First-principles data

1. clean (111) surface of copper, RuO4 adsorbed on a full inhibitor layer of trichloro(propyl)silane (bound by Si(nPr)Cl3 → SiC3H7Cl2* + Cl*; 2.0 per nm²), less one molecule per cell,, in-plane cell area 1.48 nm²: optB88-vdW//r2SCAN+rVV10 (remark: not checked against measurements) molecular E_ads, negative for exothermic adsorption -2.74 eV
2. a-Al2O3 (7.2 OH/nm²), Mo(CO)6 adsorbed on a full inhibitor layer of ethanethiol (bound by EtSH + OH* → C2H5S* + H2O; 4.5 per nm²), less one molecule per cell,, in-plane cell area 1.11 nm²: ωB97M-V//r2SCAN+rVV10 (remark: not checked against measurements; one patch of a glass that a learned potential made; the slab has a lower form) molecular E_ads, negative for exothermic adsorption -0.75 eV